Simulation summary

crystal, space group, case, expt., theory, remark, electron affinity [eV]
USeO5, P2_1/m, "atomically thin sheet, 2 layers", -, r2SCAN+D3(BJ), -, 4.94
Ga3AlPSb3, -, "thin film exposing the (11-20) face, about 8 Å thick (on the ordered crystal's own axes)", -, r2SCAN, -, 3.91
(010)-oriented Pb3TeO4I2 surface, Amm2, 5.7 Å film, -, r2SCAN, -, 4.13
(10-10)-oriented MgCuP surface, P6_3mc, 6.8 Å film, -, PBEsol, -, 4.35
(010)-oriented AuGaTe3 surface, P-1, 19.2 Å film, -, mBEEF, -, 4.78
SnSSe, C2/c, "atomically thin sheet, 2 layers", -, r2SCAN+D3(BJ), -, 5.23
Ca3STe2, P-3m1, "(11-20) surface, 4.3 Å film", -, SCAN+rVV10, -, 2.25
(11-20)-oriented In4NP3 surface, P3m1, 10.0 Å film, -, PBEsol, -, 4.59
InSnCrF6, P3, "atomically thin sheet, 2 layers", -, MS1, doubtful, 6.75
GaSe2, -, "S_Se (2-fold site) in a sheet, 1 in 48", -, vdW-DF2, -, 4.23
copper indium telluride (CuInTe2), Pmn2_1, "(100) face, 4.4 Å film", -, LDA, -, 4.22
(11-20)-oriented BaBi2O6 surface, P-31m, 8.4 Å film, -, LDA, -, 6.44
(001)-oriented RbHgSbSe3 surface, P2_1/c, 8.4 Å film, -, HSE06, -, 2.59
(101)-oriented LaAgF4 surface, P4/mmm, 6.6 Å film, -, HISS, -, 2.42
(110)-oriented GaAlNAs surface, P222_1, 7.1 Å film, -, PBEsol, -, 4.26
Ge2SnF8, -, "neutral Sn-on-Ge antisite in a sheet, 33-atom cell", -, r2SCAN, doubtful, 3.06
cobalt trichloride (CoCl3), R-3, "atomically thin sheet, 1 layer", -, r2SCAN+rVV10, -, 5.38
CdPSe2S, C2/m, "sheet, 1 layer", -, rVV10, -, 4.51
(100)-oriented AgZn2GaO4 surface, I-42m, 4.8 Å film, -, PBEsol, -, 5.61
(100)-oriented ordered ZnS0.8Se0.2 surface, I-4m2, 7.7 Å film, -, PBEsol, -, 3.63
Ca2MnI6, P-31m, "atomically thin sheet, 1 layer", -, SOGGA, -, 3.94
(010)-oriented AgCdGaTe3 surface, Cm, 8.9 Å film, -, rMS-RPBEl, -, 3.60
PdSeICl, P-1, "atomically thin sheet, 1 layer", -, SCAN+rVV10, -, 4.74
(010)-oriented ordered Ga0.75Al0.25N surface, Cm, 7.9 Å film, -, PBE0@PBE, -, 3.06
(100)-oriented InGa3Al2P6 surface, C2, 17.6 Å film, -, WC, -, 4.36
BaCaCdPAs, Cmc21, "(010) surface, 8.6 Å film", -, vdW-DF, -, 1.24
(001)-oriented orthorhombic perovskite barium hafnium sulfide surface, -, 6.9 Å film, -, PBEsol, "doubtful: the cells may differ in a second way, such as a distortion that only some of them made, so their differences needn't come from the stated change", 4.18
SrCo4Ge6, -, "thin film exposing the (001) face, about 8 Å thick (on the ordered crystal's own axes), with Si for the outermost Ge", -, vdW-DF-cx, -, 4.29
(010)-oriented cotunnite hafnium dioxide surface, -, 4.9 Å film, HfO2 (phase not stated): electron affinity 2.5 eV, r2SCAN+rVV10, -, 2.70
(010)-oriented ordered HgSe0.2Te0.8 surface, Cm, 6.8 Å film, -, PBEsol+D3, -, 4.01
(11-20)-oriented NiCuF6 surface, R-3, 4.9 Å film, -, r2SCAN, -, 8.63
potassium difluoroiodate (KIO2F2), Pca2_1, "(100) face, 4.1 Å film", -, r2SCAN+D4, -, 2.60